First-principles data

CrOCl (Pmmn, No. 59), freestanding sheet, number of layers: 3 | HSEsol | largest spin moment on one atom: 2.465 μB